{"compound": "TiGe3O8", "space_group": "Immm, #71", "method": "rigid-ion Morse (force field)", "remark": "doubtful: the cell and its end members may not have kept one structure", "enthalpy of mixing ΔH_mix from the P42/mnm end members GeO2 and TiO2 [meV per atom]": 8.371}